First-principles data

crystal & space group & case & functional & remark & result \\
\hline
RuCuAl$_4$ & - & thin (100)-oriented layer, thickness ~12 Å, Ni replacing the outermost Al atoms & HSE & - & electron work function 4.6 eV \\
HfNi4Si2 & P42/mnm & Ga substituting for Si, 1 in 8 & r²SCAN & - & density of electronic states g(E) within roughly 0.4 eV on either side of the Fermi level 0.723 states/eV per atom \\
MgSc$_2$MoO$_6$ & R3, rhombohedral & - & r2SCAN+D3(BJ)-ATM & - & max. atomic spin moment m$_s$ 1.221 μB \\
In3Ga2AlN6 & R3 & O substituting for N (site 1 of 4), 16.7% O & r2SCAN+rVV10 & - & calculated largest spacing between adjacent energy levels near the Fermi level 0.773 eV; calculated E$_{gap}$ (HOMO-LUMO) 0.000 eV \\
FePt4Pd4 & I4/mmm & - & GGA-PBEsol & - & formation energy from the elements -0.1 eV atom⁻¹ \\
CaPd$_2$Au$_4$ & I4/mmm, tetragonal & - & r²SCAN & - & formation energy from the elements -0.5 eV atom⁻¹ \\
CsLaIn$_2$Br$_6$ & R3, rhombohedral & neutral Cs vacancy, 40-atom simulation cell & GGA-PBEsol & - & mean outward displacement of first-shell atoms from the defect site 0.084 Å; max. displacement of host atoms 0.461 Å \\
CoPdSi4 & R-3m & neutral Co vacancy, 24-atom cell, from the pure elements & HSE & doubtful: it includes the strain energy of another functional's geometry & formation energy E$_f$ 2.7 eV \\